At the rSCAN level, SiC (silicon carbide) (Cm, no. 8) (remark: doubtful: it includes the strain energy of another functional's geometry) shows an enthalpy of mixing ΔH<sub>mix</sub> with respect to pure C2/m silicon and C2/m carbon of -148.1 meV atom⁻¹.